DFT results

| compound | symmetry | functional | density of states within about 0.2 eV of the Fermi level [states/eV per atom] |
|---|---|---|---|
| ZrWC | P-62m | LAK | 0.711 |